First-principles data

Q: What does r2SCAN meta-GGA give for CoSc₂ [I4/mcm]?
A: The plasma frequency ωp is 2.37 eV, the square root of the mean-square Fermi velocity is 1.95 ×10⁵ m/s, the ρλ is 19.5 ×10⁻¹⁶ Ω m², the minimum plasma frequency is 1.58 eV, the ωp,max is 2.68 eV and the product of bulk resistivity and mean free path (ρ0λ) along the optimal axis is 15.1 ×10⁻¹⁶ Ω m².

Q: What does r2SCAN+U shifted to the HSE06 gap give for FeCaSbO₅ [C2/c]?
A: The optical absorption edge at 1 μm⁻¹ (direct transitions only) is 4.28 eV, the calculated absorption edge offset above Eg is 0.26 eV, the optical absorption edge at 10 μm⁻¹ (direct transitions only) is 4.72 eV, the absorption coefficient at 589 nm from direct transitions is 0.00 per μm and the η_max of an ideal 0.5 μm thick solar cell (direct transitions only) is 0.0 %.

Q: What does r2SCAN meta-GGA give for Al₂GaY [P4/mmm]?
A: The shear modulus G is 60.0 GPa, the modulus of elasticity in tension is 143 GPa, the Poisson coefficient is 0.19, the density is 4.64 g/cc, the bulk modulus is 76.9 GPa and the universal anisotropy factor AU is 0.02.

Q: What does r2SCAN meta-GGA give for GaPtTh [P-62m]?
A: The magnitude of the Ga quadrupole coupling constant is 16.3 MHz and the frequency of the uppermost Ga NQR line is 8.75 MHz.